At the DFT (r2SCAN) level, the (2 1 1) face of aragonite-type PrBO$_{3}$ shows a surface energy of 0.97 J/m².
At the r2SCAN+rVV10 level, the (2 1 1) face of tetragonal AlAgSiTe$_{4}$ in I$\bar{4}$ shows a surface energy of 0.57 J/m².
According to r2SCAN+rVV10, the (1 0 $\bar{1}$) face of monoclinic ScKH$_{2}$As$_{2}$O$_{8}$ in C2/c has a surface energy of 0.60 J/m².
At the DFT (r2SCAN) level, the (101) surface of Ti2NbBi in P42/mmc shows a surface energy of 1.50 J/m².
According to DFT (r2SCAN), the (113) surface of Pt5GaP in P4/mmm has a surface energy of 1.47 J/m².
According to DFT (r2SCAN), the (110) surface of FeGe in C2/m has a surface energy of 1.26 J/m².
According to DFT (r2SCAN), the (301) surface of Cu8Al in I4/mmm has a surface energy of 1.53 J/m².
According to DFT (r2SCAN), the (1 0 0) face of orthorhombic BiPd$_{2}$Ba in Pnma has a surface energy of 0.59 J/m².
At the DFT (r2SCAN) level, the (0 1 0) face of monoclinic GaGe$_{3}$C$_{3}$N in Pm shows a surface energy of 2.35 J/m².
At the DFT (r2SCAN) level, the (105) surface of Fe5Ni2 in I4/mmm shows a surface energy of 2.42 J/m².
At the r2SCAN+rVV10 level, the (10-13) surface of W2TeS3 in P3m1 (remark: may be polar) shows a surface energy of 1.14 J/m².
At the DFT (r2SCAN) level, the (1 0 2) face of tetragonal AlNiTa$_{4}$ in P4/mcc (NM calculation) shows a surface energy of 2.91 J/m².